Experimentally, KMnF3 (Pm-3m) has an ordered moment of 5.1 μB (perovskite, for Mn, neutron diffraction). Calculations on cubic perovskite KMnF3 (Pm-3m) with r²SCAN+U yield a spin moment of Mn of 4.23 μB.